Calculated properties

compound; space group; system; method; remark; result; measured
RuRhAl2; Pm; -; PBE; -; "a-axis lattice constant 5.196 Å; lattice parameter b 4.242 Å; lattice parameter c 7.346 Å"; -
monoclinic Al₄Ga₂P₃Sb₃; Pm, monoclinic; -; PBEsol; -; "polycrystalline longitudinal sound velocity 5.343 km/s; polycrystalline transverse sound velocity 3.019 km/s; Debye characteristic temperature from elastic data 344.8 K"; -
β-gallium nitride; -; (110) facet, 9.7-Å-thick slab; HSE06@PBE; -; ionization energy 6.6 eV; "GaN (P63mc): ionisation energy = 7.5 eV (p-type; sum of electron affinity and band gap)"
SnSi5C4Ge2; P3m1; Ga substituting for Si (site 3 of 5), 20% Ga; r2SCAN+D3(BJ)-ATM; -; density of electronic states g(E) within roughly 0.4 eV on either side of the Fermi level 0.096 states/eV per atom; -
2H-aluminum nitride; -; (101̄0) facet, 8.1-Å-thick slab; HSEsol; -; electron affinity 2.8 eV; AlN (wurtzite, P63mc): electron affinity = 1.9 eV (298 K)
InScAl2O6; P21/c; (010) surface, 10.3 Å film; PBE; -; E_surf 0.8 J/m²; -
stannite-type copper zinc germanium selenide; -; manganese-on-copper substitution (Mn_Cu), 1 of 8 replaced; PBE; -; "a-axis lattice constant 5.698 Å; lattice parameter c 11.36 Å; ⟨d_NN⟩ (dopant site, 4-fold coordination) 2.503 Å; volume change per atom 1.670 %"; -
monoclinic ordered Sn₀.₅GeSi₁.₅N₄; Pm, monoclinic; -; PET-OMAD-S (machine-learned potential); -; V/N 12 Å3/atom; -
trigonal CdMg₂Cl₆; P3̄1m, trigonal; -; PBEsol+D3(BJ); -; formation energy -1.7 eV/atom; -
Si2GeSn; P3m1; (11-20) surface, 8.1 Å film, hydrogen-capped; PET-MAD-S 1.6 (machine-learned potential); -; surface energy referenced to the bulk and molecular H₂ 0.270 J/m²; -
monoclinic ordered ZnIn₀.₅Al₁.₅O₄; Cm, monoclinic; neutral oxygen vacancy (V_O) (site 2 of 8), 28-atom supercell, referenced to the pure elements; LDA; doubtful: it includes the strain energy of another functional's geometry; E_f 5.4 eV; -
orthorhombic NaGeNO; Pca2₁, orthorhombic; (100) facet, 11.2-Å-thick slab; PBE; -; ionization energy 5.5 eV; -
monoclinic chromium thiophosphate (CrPS₄); C2/m, monoclinic; neutral phosphorus antisite on the chromium site (P_Cr), 36-atom simulation cell; LDA+U; -; "net spin magnetic moment per cell 15 μ_B; max. atomic spin moment m_s 3.164 μ_B"; -
rhombohedral GaInNSb; R3m, rhombohedral; (112̄0) facet, 3.9-Å-thick slab; LDA; -; ionization energy 5.1 eV; -
trigonal V₃CN₂; P3̄m1, trigonal; -; PBEsol; -; density of electronic states g(E) within roughly 0.4 eV on either side of the Fermi level 0.729 states/eV per atom; -
trigonal MoWTaN₃; P3m1, trigonal; bismuth-on-tantalum substitution (Bi_Ta), 1 of 4 replaced; optB88-vdW; doubtful: it includes the strain energy of another functional's geometry; ΔE_sub 7.4 eV; -